According to DFT (PBEsol), CdSrF₄ (R3̄m) has a density of 5.287 g/cm³, a mean distance to the nearest neighbour of 2.363 Å, a lattice constant a of 3.952 Å and a mean distance from the Cd site to its 8 nearest neighbours of 2.372 Å.
According to GFN1-xTB (tight binding), SnSi₅ (Imm2) ((001) biaxial strain, ε = -1%) (remark: without LO-TO splitting) has a highest zone-center phonon frequency of 486 cm-1.
According to PET-OMAD-S+D3(BJ) (machine-learned potential), Al₃PAsSb (Imm2) has a volume of 23.2 Å³/atom.
At the r2SCAN meta-GGA level, CaGe₆N₈ (Imm2) shows a volume of 13.6 Å³/atom.
At the PET-OMat-S (machine-learned potential) level, In₆La (P4/nbm) (+3% axial strain in the [100] direction) shows a volume of 28.5 Å³/atom.
At the DFT-LDA level, a nanosheet of MoWCdO₆ shows a work function of 4.86 eV.
According to DFT-LDA, Pb₃MgO₄ (I4mm) has a volume of 18.0 Å³/atom.
At the PET-OMat-S (machine-learned potential) level, PtIrW₅Nb (Pmm2) shows a formation energy of -0.06 eV/atom.